DFT results

crystal; system; theory; remark; shortest edge of the pseudocubic cell [Å]; middle edge of the pseudocubic cell [Å]; longest edge of the pseudocubic cell [Å]
monoclinic P21/c phase of HfO2 with 12.5% of its cations replaced by Si plane by plane in adjacent cation planes normal to a of the polar phase; variable-cell relaxation to zero stress, Hf28Si4O64 supercell; DFT (PBEsol); not checked against measurements; 5.071; 5.104; 5.277